Crystal  Symmetry  Method  Remark  Magnetic moment per atom [μB per atom]
barium hafnium molybdenum oxide (Ba24HfMo7O48)  P1, No. 1  r2SCAN meta-GGA  the magnetic order is undecided  0.0